Computed values

| Compound | Symmetry | Case | Theory | Mean density of states in a window of roughly ±0.2 eV centred on E_F [states/eV per atom] | E_strain [meV/atom] | Mean in-plane stress (negative in compression) [GPa] |
|---|---|---|---|---|---|---|
| SnPt2Se6 | P-3m1 | +3% biaxial strain in the (0001) plane, other dimensions held | r²SCAN+D3(BJ) | 0.105 | 23.80 | 5.291 |